1. InGaTe3 in Cc: G0W0 from r2SCAN calculated excess of the least direct gap over the band gap by G0W0, before the exciton 0.00 eV